1. Ti6Ir7Al16 in Fm-3m, Cd substituting for Al (13-fold site), 1 in 16: r2SCAN meta-GGA (remark: doubtful) DOS within ~0.4 eV of E_F 0.557 states/eV per atom
2. Ag1 Au3 In3 Pd2 in P-62m, neutral In-on-Au antisite defect (In_Au), supercell of 27 atoms: vdW-DF-C09 DOS within ~0.4 eV of E_F 0.338 states/eV per atom
3. Pd1 Sc1 Si1 in P31m: HSE03 DOS within ~0.4 eV of E_F 0.427 states/eV per atom
4. Hf3Zr3NiSb2 in P31m, neutral Zr-on-Hf antisite, 27-atom cell: HSE06 hybrid DFT DOS within ~0.4 eV of E_F 0.486 states/eV per atom
5. Ag1 In1 Ni4 in F-43m, neutral In vacancy (V_In), supercell of 24 atoms: DFT (PBEsol) (remark: not the ground state; doubtful) DOS within ~0.4 eV of E_F 1.116 states/eV per atom
6. Ga1 Nb5 Sb2 in C2/c, Cd on the Ga site (Cd_Ga), on 1 of 4 sublattice sites: DFT (PBEsol) DOS within ~0.4 eV of E_F 0.589 states/eV per atom
7. Sb3 Te4 Y8 in C2/m, Nb on the Sb site (Nb_Sb) (site 1 of 2), on 1 of 6 sublattice sites: r2SCAN meta-GGA (remark: doubtful: the average over energy may be far from the value at the Fermi level itself, and can even change the other way) DOS within ~0.4 eV of E_F 0.501 states/eV per atom
8. Co6 Ni1 Pd1 in Pmm2: optPBE-vdW DOS within ~0.4 eV of E_F 1.032 states/eV per atom, near-E_F spin polarization -56.12 %, largest atomic spin magnetic moment 1.616 Bohr magnetons
9. Mo2 S8 Ta1 Zr1 in P-6m2, As on the S site (As_S) (site 1 of 4), on 1 of 32 sublattice sites: r2SCAN+D3(BJ) DOS within ~0.4 eV of E_F 0.287 states/eV per atom
10. Si6 Ta5 Ti5 in Amm2: SCAN+rVV10 DOS within ~0.4 eV of E_F 0.668 states/eV per atom
11. Cr3Si-type Mo3Al, In on the Al site (In_Al), dopant: In, 25%: DFT (PBEsol) DOS within ~0.4 eV of E_F 0.462 states/eV per atom
12. Hf1 Ta1 Te6 Zr1 in Cm: r2SCAN+D3(BJ) DOS within ~0.4 eV of E_F 0.431 states/eV per atom, mixing enthalpy with respect to C2/m Hf2TaTe6 and C2/m Zr2TaTe6 -0.389 meV atom⁻¹
13. Ni1 Pd9 Ta2 in P4/mmm, neutral Ni-on-Ta antisite defect (Ni_Ta), supercell of 48 atoms: r2SCAN meta-GGA (remark: doubtful) DOS within ~0.4 eV of E_F 0.485 states/eV per atom, net spin magnetization integrated over the cell 8.259 Bohr magnetons
14. C1 N1 Zr6 in P-31c, neutral interstitial N (N_i), supercell of 32 atoms: DFT (PBEsol) DOS within ~0.4 eV of E_F 0.886 states/eV per atom
15. Y6PtTe3S2 in C2/m, Br substituting for Te (site 1 of 2), 1 in 12: r2SCAN meta-GGA DOS within ~0.4 eV of E_F 0.426 states/eV per atom
16. Ge1 P1 Pd2 Sr1 in I4mm: DFT (PBEsol) DOS within ~0.4 eV of E_F 0.487 states/eV per atom
17. Mg1 Sn1 Ti2 in P4/mmm, Pb on the Mg site (Pb_Mg), dopant: Pb, 25%: DFT (PBEsol) DOS within ~0.4 eV of E_F 0.927 states/eV per atom
18. Al8 Co1 Hf2 in Cmmm, In on the Al site (In_Al) (site 1 of 3), on 1 of 24 sublattice sites: SOGGA DOS within ~0.4 eV of E_F 0.379 states/eV per atom
19. bcc Fe in Im-3m, Li substituting for Fe, 1 in 32: r2SCAN meta-GGA DOS within ~0.4 eV of E_F 0.753 states/eV per atom, near-E_F spin polarization -63.37 %, net spin magnetization integrated over the cell 82.01 Bohr magnetons, largest atomic spin magnetic moment 2.859 Bohr magnetons
20. La5 Mg6 Sr1 in C2/m: DFT (PBEsol) DOS within ~0.4 eV of E_F 1.020 states/eV per atom
21. Ga1 Zn2 in I4/mmm, In on the Ga site (In_Ga), on 1 of 9 sublattice sites: r2SCAN meta-GGA DOS within ~0.4 eV of E_F 0.236 states/eV per atom
22. Ag9 Bi2 Y1 in P-1, neutral Ag-on-Bi antisite defect (Ag_Bi), supercell of 36 atoms: vdW-DF2 DOS within ~0.4 eV of E_F 0.423 states/eV per atom
23. Mn1 Ni4 Pt1 in P2/m: HSE06 hybrid DFT DOS within ~0.4 eV of E_F 0.303 states/eV per atom, near-E_F spin polarization -29.95 %, largest atomic spin magnetic moment 4.158 Bohr magnetons
24. Hf2 Se7 Te3 Zr3 in P1: rVV10 DOS within ~0.4 eV of E_F 0.232 states/eV per atom
25. Pt5 Sc1 Si1 in P4/mmm: HSE06 hybrid DFT DOS within ~0.4 eV of E_F 0.249 states/eV per atom
26. Co2NiAl in R3m, Zn substituting for Al (next to 6 Al and 6 Co), 12.5% Zn: optPBE-vdW DOS within ~0.4 eV of E_F 1.048 states/eV per atom, near-E_F spin polarization -44.34 %, net spin magnetization integrated over the cell 24.14 Bohr magnetons, largest atomic spin magnetic moment 1.639 Bohr magnetons
27. C1 N1 Ti6 in P-31c, neutral interstitial N (N_i), supercell of 48 atoms: SG4 DOS within ~0.4 eV of E_F 0.923 states/eV per atom
28. Ga3 Ge1 Sr2 Zn4 in C222, neutral Ga vacancy (V_Ga) (4-fold site), supercell of 30 atoms: r2SCAN meta-GGA DOS within ~0.4 eV of E_F 0.331 states/eV per atom
29. L12 TiAl3 in Pm-3m, Ta substituting for Ti, 1 in 8: optPBE-vdW DOS within ~0.4 eV of E_F 0.569 states/eV per atom
30. Rh3 Sc1 Si7 in R-3c, As on the Si site (As_Si) (8-fold site), on 1 of 28 sublattice sites: r2SCAN+D3(BJ) DOS within ~0.4 eV of E_F 0.247 states/eV per atom
31. barium bismuthate (BaBiO3) in P-1, Te on the Bi site (Te_Bi) (site 2 of 2), on 1 of 6 sublattice sites: DFT (PBEsol) DOS within ~0.4 eV of E_F 0.100 states/eV per atom
32. Ni1 Sn2 in Fm-3m, neutral interstitial Ni (Ni_i), supercell of 24 atoms: r2SCAN+rVV10 DOS within ~0.4 eV of E_F 0.395 states/eV per atom